Calculations on Ar solute substituting for Cu at the edge dislocation with Burgers vector 1/2⟨110⟩ in copper (Cu) (Fm-3m, #225) (dislocation with b = 1/2⟨110⟩ lying along ⟨112⟩ in the (111) slip plane, defect–image distance 8.7 Å along the line) with PBEsol yield a dNN(Ar) in the bulk of 2.64 Å and a Löwdin atomic charge on Ar (bulk) of 0.20 e.
With PBEsol, we obtain for Ar solute substituting for Al at the edge dislocation with Burgers vector 1/2⟨110⟩ in aluminum (Al) (Fm-3m, #225) (dislocation with b = 1/2⟨110⟩ lying along ⟨112⟩ in the (111) slip plane, defect–image distance 9.8 Å along the line) a dNN(Ar) in the bulk of 2.96 Å and a Löwdin atomic charge on Ar (bulk) of 0.34 e.